Computed values

compound, symmetry, system, method, remark, result
non-crystalline In–Ga–Zn oxide with [In]:[Ga]:[Zn] = 10:1:1, -, "O atom (bonded to 4 In; 3.13 Å from the defect) at an O vacancy holding one H (charge -1; as H on metal; the missing O was bonded to 4 In; nearest metals In at 2.2 Å, In at 2.2 Å, In at 2.2 Å, In at 2.3 Å and In at 3.6 Å)", r²SCAN, "not checked against measurements; a learned potential made the glass; it may ionize in a larger cell; metals trap two of the electrons, and in HSE06 such forms are almost never as stable as charge +1; without the cell's charged background, about 0.2 eV higher per unit of positive charge; with the core hole its sign may differ", initial-state oxygen 1s core-electron binding energy minus its mean value in the film without defects 0.07 eV; initial-state O 1s core-level binding energy shift relative to the same atom in the defect-free structure -0.12 eV
the gas-phase dissociative electron attachment e⁻ + GaMe(NH2)2 → GaMe(NH2) + NH2⁻, -, -, r2SCAN-D4//ωB97X-D3(BJ), not checked against measurements, thermochemical threshold Eth(0 K) 3.12 eV
α-Al2O3, R-3c, "C on O's site next to Si on Al's site, charge -3, C1 symmetry, local vibrational mode: the 2nd highest of 2", HSE06 at r2SCAN's lattice, "its lab check passed, but had no case like this", harmonic vibrational frequency 961 1/cm
amorphous InGaZnO4, -, "O atom (bonded to 2 In, 1 Ga and 1 Zn; 3.14 Å from the defect) at an O vacancy (charge 0; the missing O was bonded to 1 In and 2 Ga; nearest metals Ga at 1.6 Å, Ga at 1.8 Å, In at 2.3 Å, Zn at 2.9 Å and Zn at 3.0 Å)", LAK on r2SCAN geometries, such values missed their lab check; a learned potential made the glass, NQCC C_Q for ¹⁷O -1.22 MHz
bcc Mo(110) / D023 Al3Zr(114) junction, -, "lower crystal first, 16:2 ratio of surface cells, max. strain 1.9%, 15° between close-packed directions of adjacent crystals", r²SCAN, this method missed its lab check; an idealized interface, work of adhesion between bottom Mo and top Al3Zr 3.53 J/m2
ferroelectric LiNbO3, R3c, "interstitial As, in the growth that favours it most, with chemical potentials relative to the elements of 0 eV for As", r2SCAN with HSE06 band edges, a lower state may be missing; the guest may have taken a host atom's site; not checked against measurements, formation energy at the VBM for charge state +3 -6.99 eV
amorphous HfO2 with 6.7 OH per nm², -, "tetrakis(dimethylamido)hafnium adsorbed on a full inhibitor layer of pyrrole (bound by pyrrole + OH* → C4H4N* + H2O; 3.3 per nm²), 1.19 nm² cell, gas at 10 Pa", transition-state theory on HSE06-D3(BJ)//r2SCAN+rVV10, not checked against measurements; one patch of a glass that a learned potential made; with estimated vibrations, "base-10 logarithm of the equilibrium fractional coverage of the intact adsorbate at 250 °C, without reactions -5.5"
the reaction CCCC* → 2 C2* on Al/Rh-terminated RhAl(110), -, -, harmonic transition-state theory on optB88-vdW//rev-vdW-DF2, the same calculation in rev-vdW-DF2 missed its lab check on barriers, "log10(k1/s⁻¹), forward step, T = 200 °C 0.0; log10(k1/s⁻¹), forward step, T = 300 °C 2.2; log10(k1/s⁻¹), forward step, T = 400 °C 3.8; log10(k_rev/s⁻¹) at 300 °C, per site at unit coverages -1.9"